First-principles data

Compound  Space group  Method  Surface formation energy [J/m²]
(100) CaZn$_{15}$Be$_{16}$Te$_{32}$ surface  I$\bar{4}$m2, no. 119  DFT (r2SCAN)  0.34